Simulation summary

formula	symmetry	case	theory	remark	result
α-cristobalite SiO$_2$(101) with 4.9 Q³ silanols/nm²	-	Ti atom (in C9H21O3Ti; bonded to 3 O, and to O of the surface) of the adsorbed product of the step O-SiMe3* + Ti(OiPr)4 → O-Ti(OiPr)3* + SiMe3(OiPr) (earlier: SiMe3(NMe2) binds at O-H and loses NMe2 as HNMe2), 0.61 nm⁻² coverage	HSE06 ΔSCF on r2SCAN+rVV10 geometries	its lab check passed, but had no case like this; its calibration, in a metal, may not carry over; the product may have lower forms; less sure for a transition metal in a compound	BE(Ti 2p3/2) relative to E$_{vac}$ of the surface prior to adsorption (single-line experimental calibration) 463.41 eV
zinc blende gallium arsenide	-	ruthenium interstitial defect (Ru$_{\mathrm{i}}$), total magnetic moment 0 μB for q = +2 and 1 μB for q = +1	hybrid DFT (HSE06)	such energies were too low in their lab check	E$_{em}$^vert (e⁻ capture, initial q = +2) 0.93 eV; E$_{abs}$ for electron photoemission to the conduction band from q = +1 (vertical) 1.31 eV; vertical photoionization energy for hole emission from charge state +2 0.42 eV
monoclinic gallium oxide	-	molybdenum substitutional on gallium (MoGa), charge +1, spin 1, on the Ga site with 6 O at a mean 2.00 Å, about C1 symmetry, nucleus: Ga with 4 O at 1.82 to 1.87 Å, 3.36 Å from the atom with the most spin	r2SCAN on HSE06 geometries	-	e²qQ/h for ⁶⁹Ga 19.2 MHz; integrated spin magnetization in the atom's Voronoi volume 0.007 electrons
bare Ru(0001)	-	O atom (bonded to C and Si, and to Ru of the surface; one of 2 alike) of intact adsorbed (3-aminopropyl)triethoxysilane, coverage 0.63 per nm²	r2SCAN ΔSCF on r2SCAN+rVV10 geometries	its lab check passed, but had no case like this	E$_B$(O 1s) (E$_F$ = 0, calibrated to one experimental line) 532.88 eV
Al$_2$Sc	Fd-3m	vacancy–carbon defect pair (V$_{\mathrm{Sc}}$–C$_{\mathrm{i}}$), in a hole beside the vacant site	RPBE + defect scattering theory	not checked against measurements	specific residual resistivity (dilute limit) 39.6 μΩ cm per at.%
gaseous S(NEtMe)2	-	name: bis(ethylmethylamido)sulfur	G0W0@ωB97X-D3(BJ)//ωB97X-D3(BJ)	-	binding energy of the occupied level numbered 7 from the HOMO, degenerate sets counted once 13.3 eV; binding energy of the occupied level numbered 8 from the HOMO, degenerate sets counted once 13.6 eV; binding energy of the occupied level numbered 9 from the HOMO, degenerate sets counted once 13.9 eV; binding energy of the occupied level numbered 10 from the HOMO, degenerate sets counted once 14.3 eV; binding energy of the occupied level numbered 11 from the HOMO, degenerate sets counted once 14.6 eV; binding energy of the occupied level numbered 12 from the HOMO, degenerate sets counted once 15.0 eV
Ni(PF$_3$)$_4$ on Al-terminated Ni$_2$Al$_3$(10-11)	-	-	r2SCAN+rVV10//rev-vdW-DF2	the same calculation in rev-vdW-DF2 missed its lab check	E$_{ad}$ (negative = bound) -0.57 eV; formation energy relative to Ni(s), HF(g), PH$_3$(g) and H$_2$(g) -8.80 eV
Ruddlesden-Popper Sr5Zr4O13	-	stress-free, space group Cmc21, the ideal Ruddlesden-Popper cell's axes a ≤ b, single domain at 0 K and fixed strain	r2SCAN+rVV10 with PBEsol's Born charges and ε∞	not checked against measurements	minimum eigenvalue of the total (electronic + ionic) dielectric tensor 23.2; second-largest eigenvalue of the total (electronic + ionic) dielectric tensor 29.1; highest principal value of the static permittivity tensor 35.0
PH$_3$ adsorbed on GaN(10-10) with one OH on each top Ga and one H on each top N	-	molecular adsorbate, areal density 1.01 nm⁻²	HSE06-D3//r2SCAN+rVV10	not checked against measurements	energy of adsorption, negative when adsorption is favorable -0.39 eV
•Si≡Si_2O centre near the interface of Si(001)/SiO$_2$/La:HfO$_2$	-	0.5 Å into the Si from interface 1, the upper (001) face of Si against SiO2, total charge 0, reaction: Si• + H2 → Si-H + H	DFT (r2SCAN)	one path at one site in one model; may include a change elsewhere in the stack; the same calculation in HSE06 missed its lab check	total-energy change from separated reactants to separated products 1.01 eV
ordered Hf$_{0.5}$Zr$_{0.5}$O$_2$	Pc	tantalum–nitrogen defect pair (TaHf–NO), polar orthorhombic phase, Hf and Zr in alternate (001) planes, charge +2, on the O site with 2 Hf at 2.04 to 2.13 Å and 1 Zr at 2.17 Å, atom: Ta with 6 O at 1.97 to 2.10 Å and 1 N at 2.13 Å, part of the defect	HSE06 ΔSCF on r2SCAN geometries	such values missed their lab check, which had only other elements; the frozen core may make Ta's shifts 10 to 20% too large	Ta 4f core-level binding energy shift relative to substitutional Ta on the Hf site in charge state +1 -0.08 eV
(100)-oriented Si$_{0.5}$Ge$_{0.5}$ with every surface dimer passivated as Si–OH and Ge–H, on alternate sides of the dimer row	-	etch step (*Ge)2(*GeH)Si(OH) + HF(g) → (*Ge)(*GeH)SiF(OH) + *GeH (HF breaking the Si-Ge back bond), site: Si, initial bonds: O 1.66 Å, Ge 2.38 Å, Ge 2.39 Å, Ge 2.46 Å, bond broken: 2.38 Å, cell area: 1.22 nm²	transition-state theory on rev-vdW-DF2//r2SCAN+rVV10	r2SCAN+rVV10 missed its lab check on barriers; one random arrangement of the alloy	log10 reaction rate (s⁻¹ per free site, from gas, 1 Torr, 250 °C) -6.1; log10 reaction rate (s⁻¹ per free site, from gas, 1 Torr, 600 °C) -2.5; log10 of the elementary-step rate constant in s⁻¹ from the adsorbed state at T = 25 °C -12.6; log10 of the elementary-step rate constant in s⁻¹ from the adsorbed state at T = 250 °C -1.6; log10 of the elementary-step rate constant in s⁻¹ from the adsorbed state at T = 600 °C 4.2